Computed values

A Hg_{Ga} center (site 2 of 2) in Ga2AlN3 [No. 156] (1 in 8) was studied in GGA-PBE, where its M_tot per cell equals 0.999 μB and its largest local spin magnetic moment μ_spin equals 0.206 μB.
A neutral V_{Nb} center in TaNbO5 [No. 6] (28-atom cell) was studied in optB88-vdW (remark: doubtful: the moment doesn't fit the electron count, so bands are partly filled on this k-mesh), where its M_tot per cell equals 0.555 μB and its largest local spin magnetic moment μ_spin equals 0.325 μB.
A neutral V_{Al} center (site 4 of 5) in InAl5N6 [No. 8] (36-atom cell) was studied in GGA-PBEsol (remark: doubtful: the cell isn't fully relaxed), where its M_tot per cell equals 2.885 μB and its largest local spin magnetic moment μ_spin equals 0.418 μB.
A neutral Cu vacancy in Cu2GaAlO4 [C2/m] (under +2.4% of biaxial strain in the (10-10) plane, 32-atom cell) was studied in r²SCAN+rVV10, where its M_tot per cell equals 1 μB and its largest local spin magnetic moment μ_spin equals 0.189 μB.
Within LDA, a neutral V_{Zn} center (site 1 of 6) in Zn3S2Se [No. 8] (36-atom cell) (remark: doubtful) is found to have a M_tot per cell of 0.069 μB.
Within GGA-PBEsol, a neutral V_{Mg} center (site 2 of 2) in MgZn2O3 [No. 8] (36-atom cell) is found to have a M_tot per cell of 1.912 μB and a largest local spin magnetic moment μ_spin of 0.241 μB.
An In_{Sn} center (site 1 of 3) in Sn3GeO8 [No. 3] (1 in 6) was studied in r²SCAN, where its M_tot per cell equals 1 μB and its largest local spin magnetic moment μ_spin equals 0.186 μB.
Within revPBE, a S_{Br} center (site 2 of 2) in CsBrF4 [No. 12] (1 in 4) is found to have a M_tot per cell of 1 μB and a largest local spin magnetic moment μ_spin of 0.605 μB.